Computed values

NiCuAl2 (Fm-3m, #225), Fe_Al center, site fraction 1/16 | rVV10 (remark: doubtful: it includes the strain energy of another functional's geometry) | ΔE_sub 0.90 eV
ScIrGa2 (P2_1/m, #11), (001)-oriented surface, 9.6 Å slab | PBEsol | workfunction 3.52 eV
Au2Pd3Sn2 (C2/m, #12), (100)-oriented surface, 9.0 Å slab | SOGGA (remark: doubtful: it includes the strain energy of another functional's geometry) | specific surface energy 1.51 J/m^2
Zr3Ti2NbSn2Pb (Amm2, #38) | PET-OMat-S (machine-learned potential) | formation enthalpy -0.28 eV per atom
SrNiSi (P2_13, #198), (110)-oriented surface, 8.8 Å slab | LDA (remark: doubtful: it includes the strain energy of another functional's geometry) | specific surface energy 1.34 J/m^2
Ca6O5F (C2/m) | SevenNet-0 (machine-learned potential) | V/N 14.4 Å^3/atom
Cd4ZnSe5 (R3m, #160), (11-20)-oriented surface, 4.2 Å slab | PET-OMat-S (machine-learned potential) | specific surface energy 0.20 J/m^2
Zr5CN4 (Immm, #71), (010)-oriented surface, 6.9 Å slab | AM05 (remark: doubtful: it includes the strain energy of another functional's geometry) | specific surface energy 1.64 J/m^2
SrAgZn2In (C2, #5), Li_Ag center, site fraction 1/5 | r²SCAN | a-axis lattice constant 6.265 Å | lattice parameter b 11.57 Å | c 4.422 Å | average nearest-neighbor distance at the 5-coordinate dopant site 2.725 Å | ΔV/V (per-atom volumes) -0.033 %
Y2Cu2O5 (C2/m, #12), (010)-oriented surface, 5.8 Å slab | MS-B86bl (remark: doubtful: it includes the strain energy of another functional's geometry) | specific surface energy 1.00 J/m^2
MgLa2GeO6 (R-3, #148), Sb_Mg center, site fraction 1/7 | r²SCAN | total spin moment m_s of the cell 1 μ_B | largest local spin magnetic moment μ_spin 0.147 μ_B
LaYSi2O7 (C2, #5) | PBEsol (remark: doubtful) | directional harmonic mean hole mass ⟨1/m_h*⟩⁻¹ 2.426 mₑ
HfTaNb6 (Amm2), neutral Nb vacancy (site 4 of 4), 32-atom cell | N12 | average DOS within approximately ±0.4 eV of the Fermi level 1.380 states/eV per atom
TaW2Mo (F-43m), (110) surface, 6.7 Å film | rev-vdW-DF2 (remark: doubtful: it includes the strain energy of another functional's geometry) | specific surface energy 3.47 J/m^2
Mg6IrBi2 (P31m, #157), Ag_Ir center, site fraction 1/6 | PBEsol (remark: doubtful) | ΔE_sub 0.36 eV
TiV2C2 (R-3m), (11-20) surface, 5.9 Å film | r²SCAN | workfunction 3.56 eV
SrH12O6Cl2 (P321) | HSE06 | a-axis lattice constant 7.972 Å [experiment: a = 7.956, c = 4.116 Å (trigonal)]
InSb2S4F (C2/m) | HSE06+D3(BJ) | computed band gap 1.90 eV
SrAuSbSe3 (P2_1/m, #11), (010)-oriented surface, 4.0 Å slab | HISS | IP 5.13 eV
Ti2NAs (R3m, #160), neutral Va_Ti center (site 1 of 2), relative to the pure elements, supercell of 28 atoms | HSE06 (remark: doubtful: it includes the strain energy of another functional's geometry) | E_f 4.00 eV
BeGeAs2 (I-42d), (110) surface, 11.4 Å film | HSE06 | mean NN distance 2.278 Å | film thickness t from the outermost nuclear positions 9.988 Å | smallest interatomic separation 2.200 Å
Ga9NAs8 (P31m, #157), neutral H_i center, 36-atom host supercell | r²SCAN (remark: doubtful: the moment doesn't fit the electron count, so bands are partly filled on this k-mesh) | total spin moment m_s of the cell 0.875 μ_B | largest local spin magnetic moment μ_spin 0.118 μ_B
ZrPdAg (P6_3/mmc, #194), (11-20)-oriented surface, 4.7 Å slab | HSE06 | computed band gap 0.00 eV
Ru2Co2NiSi10, slab model of the (110) surface, ~9 Å thick, indexed on the ordered crystal's axes, outermost Co replaced by Ir | HSE06 (remark: doubtful: this k-mesh is coarse for a metal) | workfunction 4.96 eV
anticotunnite magnesium silicide, (010)-oriented surface, 6.3 Å slab | r²SCAN | average DOS within approximately ±0.2 eV of the Fermi level 0.331 states/eV per atom
In8BiAs9 (R3m, #160), two solute atoms far from each other | LDA (remark: doubtful) | total spin moment m_s of the cell 0.001 μ_B
Mg2NiCu3 (R-3m, #166), neutral Va_Cu center, relative to the pure elements, supercell of 24 atoms | SevenNet-l3i5 (machine-learned potential) | E_f 1.08 eV
La6As2SbBiP2 (C2/m) | r²SCAN | average DOS within approximately ±0.4 eV of the Fermi level 0.107 states/eV per atom | mixing enthalpy with respect to C2/m La6As2SbBi3 and C2/m La6As2SbP3 37.22 meV per atom
Ca3MgC6 (Pm, #6) | r²SCAN | V/N 15.8 Å^3/atom
ZrAuGa2 (P4/mmm), Cd substituting for Ga, 1 in 16 | r²SCAN (remark: doubtful) | ΔE_sub 0.55 eV
ZrNi2Si2 (I4/mmm, #139), Ga_Ni center, site fraction 1/10 | r²SCAN | a-axis lattice constant 3.744 Å | c 9.804 Å | average nearest-neighbor distance at the 4-coordinate dopant site 2.407 Å | ΔV/V (per-atom volumes) 1.335 %
CsH (P63/mmc), neutral Cs vacancy, 36-atom cell | SCAN | computed widest band gap in the vicinity of the Fermi level 2.707 eV | computed energy gap between occupied and unoccupied states 0.000 eV [experiment: CsH (Fm-3m): band gap = 4.4 eV (at zero pressure)]